GGA-PBEsol run on (10-10) trigonal MgRh3In2 surface [P-3m1], 7.7 Å film finished: density of states within about 0.2 eV of the Fermi energy = 0.472 states/eV per atom
HISS run on orthorhombic Ba3Ge4 [Immm] finished: density of states within about 0.2 eV of the Fermi energy = 0.389 states/eV per atom
GGA-PBEsol run on monoclinic Ca2MnGe2 [C2/m] finished: density of states within about 0.4 eV of the Fermi energy = 0.569 states/eV per atom, largest atomic spin magnetic moment = 3.157 μB
GGA-PBEsol run on hexagonal LaRh3Ga2 [P6/mmm], Sr(La), 1 in 6 finished: density of states within about 0.4 eV of the Fermi energy = 0.510 states/eV per atom
HSE06+D3(BJ) run on trigonal HfZr2PtTe8 [P3m1], neutral V(Zr) (site 2 of 2), 36-atom cell, from the pure elements (remark: doubtful: it includes the strain energy of another functional's geometry) finished: defect formation enthalpy ΔHf = 5.98 eV
GGA-PBEsol run on (001) monoclinic Co2PtNi2 surface [C2/m], 12.1 Å film finished: specific surface energy = 2.89 J/m^2
AM05 run on (100) tetragonal PtPb2 surface [I4/mcm], 7.0 Å film finished: work function = 3.34 eV
HSE run on La2Mn2CGe2 [C2/m], (010) surface, 4.1 Å film (remark: doubtful: it includes the strain energy of another functional's geometry) finished: specific surface energy = 0.69 J/m^2
SevenNet-l3i5 (machine-learned potential) run on SrPtO3 [R-3] finished: E_form = -1.47 eV per atom
r2SCAN+SOC run on (10-10) hexagonal ruthenium monoboride surface [P63/mmc], 9.8 Å film finished: density of states within about 0.2 eV of the Fermi energy = 0.359 states/eV per atom
r2SCAN+rVV10 run on orthorhombic Fe2Pt [Pnma] finished: density of states within about 0.4 eV of the Fermi energy = 0.637 states/eV per atom, DOS spin polarization near EF = -59.92 %, largest atomic spin magnetic moment = 3.130 μB
HISS run on tetragonal Cs2ReFBr5 [I4mm] (remark: not the ground state) finished: largest atomic spin magnetic moment = 1.719 μB
HSEsol run on (010) monoclinic Sc3Hf2ZrN6 surface [C2/m], 14.3 Å film finished: work function = 2.43 eV
PBEsol+SOC run on cubic MnRu2As [Fm-3m] finished: density of states within about 0.2 eV of the Fermi energy = 0.613 states/eV per atom, largest atomic spin magnetic moment = 3.274 μB, largest absolute orbital contribution to an atom's magnetic moment = 0.035 μB
HISS run on K2CdCl4 [C2/m], (100) surface, 17.2 Å film finished: valence band maximum below the vacuum level = 7.47 eV
r²SCAN run on tetragonal AgCuCdSnSe4 [I-4], Cl(Se), 1 in 20 finished: cell parameter a = 5.888 angstrom, lattice constant c = 12.17 angstrom, mean distance between the dopant and its 4 nearest neighbours = 2.729 angstrom, volumetric strain based on volume per atom = 0.553 %
optB86b-vdW run on tetragonal Y3Ru2Zn [P4/mmm] (remark: doubtful: it includes the strain energy of another functional's geometry) finished: E_form = -0.37 eV per atom
HISS run on rhombohedral moly disulfide, Rh(Mo), 14.3% Rh finished: computed largest Eg near the Fermi energy = 0.779 eV, computed E_LUMO − E_HOMO = 0.779 eV, net spin magnetic moment per cell = 3 μB, largest atomic spin magnetic moment = 0.471 μB
vdW-DF3-opt2 run on hexagonal ordered Ba0.5Ca0.5S [P63/mmc], Pb(Ca), 1 in 8 finished: ΔE_sub = 3.39 eV
GGA-PBEsol run on SrCaCuGe2Si [Fmmm], Na substituting for Ca, 1 in 4 finished: density of states within about 0.4 eV of the Fermi energy = 0.279 states/eV per atom
GGA-PBEsol run on CaLaCo4P4 [P4/mmm], neutral B interstitial, 40-atom cell, from the pure elements finished: defect formation enthalpy ΔHf = 0.99 eV
optB88-vdW run on rhombohedral Ag2TcBr6 [R-3], isolated sheet, 1 layer finished: work function = 5.82 eV
SevenNet-0 (machine-learned potential) run on Ca2Ru2O7 [I41/amd], Se substituting for Ru, 1 in 8 finished: ΔE_sub = 1.13 eV
r²SCAN run on rhombohedral Ta7Mo [R-3m], neutral Ta(Mo), 32-atom cell finished: largest displacement of a host atom = 0.058 angstrom